Computed values

- GaInO4Zn (space group P2/m), V_In-Ga_Zn associate, Ga and Zn ordered in rows, charge -1, spin 1/2, on the In site with 6 O at a mean 2.19 Å, about Cs symmetry, nucleus: Ga with 4 O at 1.81 to 1.90 Å, part of the defect, 5.72 Å from the atom with the most spin: r2SCAN on HSE06 geometries (remark: the isotropic part lacks core polarization; in a test radical the isotropic part was over 25% off the all-electron value) A_iso(⁶⁹Ga) -0.07 MHz, b(⁶⁹Ga) (axial hf term, A∥ = a + 2b) 0.09 MHz
- unsupported (001) nanosheet comprising 6 cationic layers of orthorhombic Pca21-HfO2, polar axis c, with 1 H2O taken up on each face per 26 Å² cell, faces named by its polarization as cut: r2SCAN+rVV10 (remark: not checked against measurements; the film left that phase as it relaxed, and what it became depends on the search) interlayer spacing between cation layers 1 and 2 (numbered from the positively polarized surface) 2.297 Å, interlayer spacing between cation layers 2 and 3 (numbered from the positively polarized surface) 2.824 Å, interlayer spacing between cation layers 3 and 4 (numbered from the positively polarized surface) 2.293 Å, interlayer spacing between cation layers 4 and 5 (numbered from the positively polarized surface) 2.824 Å, interlayer spacing between cation layers 5 and 6 (numbered from the positively polarized surface) 2.297 Å
- process e⁻ + HfF(NH3) → HfF⁻ + NH3 (DEA, gas phase): B2GP-PLYP-D3(BJ)//ωB97X-D3(BJ) (remark: not checked against measurements) 0 K thermochemical threshold energy 0.92 eV
- dehydrated amorphous SiO2 with 1.4 free OH groups per nm² and strained, exposed Si atoms, AsH3 adsorbed, 1.45 nm² cell: transition-state theory on ωB97M-V//r2SCAN+rVV10 (remark: not checked against measurements; one patch of a glass that a learned potential made; the slab has a lower form) k_B T² d ln k_des/dT for molecular desorption at 250 °C 0.23 eV, lg(k_des/s⁻¹), molecular desorption, T = 150 °C 12.3, lg(k_des/s⁻¹), molecular desorption, T = 250 °C 12.9
- α-Al2O3 (space group R-3c), N_O-C_O associate, charge +1, spin 1, about C1 symmetry: r2SCAN on HSE06 geometries (remark: the ground state is unsure) total aluminum spin population 0.30 electrons, total carbon spin population 1.03 electrons, total nitrogen spin population 0.37 electrons, total oxygen spin population 0.29 electrons
- β-Si3N4(0001) surface terminated with 6.0 OH nm⁻² and 6.0 NH nm⁻², reaction Mo(cht)(CO)3 → Mo(cht)(CO)2* + CO (Mo(cht)(CO)3 = tricarbonyl(cycloheptatriene)molybdenum), 1.50 nm² cell: r2SCAN+rVV10 (remark: the slab has a lower form) product-state length of the newly formed Mo–O bond 2.28 Å
- hexagonal La2O3 with a bare (0001) surface, surface O atom (bonded to 2 La, and to Hf of the adsorbate; 1.1 Å above the adsorbate-free surface's top heavy atom) beside the adsorbed product of the step Hf(NMe2)4 → Hf(NMe2)3* + NMe2*, coverage 0.83 per nm²: r2SCAN ΔSCF on r2SCAN+rVV10 geometries (remark: its lab check passed, but had no case like this; the substrate's O line converged slowly; the product may have lower forms) initial-state O 1s chemical shift referenced to the substrate signal -0.06 eV
- migration of the O atom deeper into Rh at its (111) surface, the most weakly bound atom of an adsorbed layer of 5.3 O atoms/nm² (3 per cell), with the others left on the surface, from its most stable site on the surface to that up to 2.15 Å deep: r2SCAN+rVV10 on rescaled rev-vdW-DF2 geometries (remark: not checked against measurements; the slab may have a lower magnetic state) overall ΔE‡ (no ZPE correction) 2.32 eV
- AlN with dual cation substitution by Ca (8.33%) and Si (8.33%) in the layered-hexagonal (h-BN-type) phase, layers held planar, clamped to the wurtzite phase's (0001) plane at +1% biaxial strain, one quasi-random Al40Ca4Si4N48 cell: HSE06 on r2SCAN+rVV10 geometries (remark: this method missed its lab check) calculated band-gap energy (counting any defect levels) 4.25 eV
- *CH2C(C)C(C)CHO → *CH2C(C)C(C)CO + *H over Ru(0001): RPBE//rev-vdW-DF2 (remark: not checked against measurements) ΔE_rxn (species adsorbed separately) -0.05 eV
- Si (space group Fd-3m), interstitial Na at the extrinsic stacking fault on (111), charge +1, relative to its lowest site in the bulk: r2SCAN (VASP) (remark: not checked against measurements) site energy at 0.4 Å from the fault center with 4 Si neighbors -0.021 eV, site energy at 3.1 Å from the fault center with 6 Si neighbors -0.724 eV, site energy at 5.9 Å from the fault center with 4 Si neighbors -0.012 eV
- H absorbed interstitially just under the Si-terminated NiSi2(111) surface, 2.0 H atoms/nm², most stable site up to 2.58 Å deep: BEEF-vdW on rescaled rev-vdW-DF2 geometries (remark: the same calculation in rev-vdW-DF2 missed its lab check on pure metals) absorption energy of H relative to ½ H2(g) (negative = exothermic) 1.20 eV, relative energy (on-surface hydrogen taken as zero) 1.46 eV
- tBuNH2 adsorbed on hydroxylated monoclinic ZrO2(-111), with 4.5 bridging OH per nm², coverage 0.75 per nm², intact: r2SCAN+rVV10 distortion energy of the surface on adsorption 0.19 eV, adsorbate preparation energy 0.03 eV, adsorbate-slab interaction energy, excluding deformation energies -1.66 eV, E_ads,nl (nonlocal dispersion part of the adsorption energy) -0.42 eV
- gas-phase reaction AlMe2(OAc) → AlMe2 + OAc: ωB97M(2)//PBE0-D3(BJ) (remark: not checked against measurements) BDE_298 589.6 kJ/mol
- the reaction Mo(acac)* + O* → Mo* + CH3C(O)2CHC(CH3)O* on Mo(321), acac: acetylacetonate: rev-vdW-DF2 (remark: this method puts whole depositions too far uphill) ΔE_rxn (species adsorbed separately) 1.27 eV